Compound  Space group  Case  Method  Result
In2Ga2STe3  P3m1  +3% biaxial strain in the (0001) plane  HSE06+D3(BJ)  computed lowest direct bandgap 0.529 eV; strain energy Es 13.49 meV atom⁻¹; mean in-plane stress σ∥ (positive = tensile) 2.478 GPa
intermetallic Ti2Sn  Cmmm, No. 65  -  r²SCAN  enthalpy of formation -0.33 eV atom⁻¹